| compound | symmetry | method | mean interband ε2 from 800 to 2500 nm |
|---|---|---|---|
| YCu2Sb2 | Cmcm | DFT (r2SCAN) | 30 |